## single layer of WS2, one impact of a neutral 5 eV Cl atom, incidence along the surface normal, lateral distance 0.49 Å to an S at the top and 1.42 Å to a W 1.6 Å below the top, slab temperature 0 K
r²SCAN molecular dynamics results
remark: not checked against measurements; one trajectory, not a mean
kinetic energy Ek of Cl after scattering from the surface: 1.33 eV
ratio of outgoing to incoming kinetic energy for scattered chlorine: 26.7 %
Cl reflection angle (from the surface normal): 14 degrees
angle through which the reflected Cl projectile is deflected from its original direction: 166 degrees